Calculated properties

C2H3AgN4 in C2/c, electrons
functional: r2SCAN + spin-orbit coupling
Seebeck coefficient at 300 K and a carrier concentration of 1e+18 cm⁻³: -565 μV K⁻¹
Seebeck coefficient at 300 K and a carrier concentration of 1e+19 cm⁻³: -368 μV K⁻¹
Seebeck coefficient at 300 K and a carrier concentration of 1e+20 cm⁻³: -181 μV K⁻¹
Seebeck coefficient at 300 K and a carrier concentration of 1e+21 cm⁻³: -50 μV K⁻¹

GeO in Pmn2_1, for T = 600 K
functional: r2SCAN+rVV10
phonon frequency below which 50% of the heat is carried: 58 1/cm
phonon frequency below which 90% of the heat is carried: 187 1/cm